DFT results

## Si8Ge7S (Cm, #8), close pair
PBEsol results
shortest distance between the two S atoms: 3.274 Å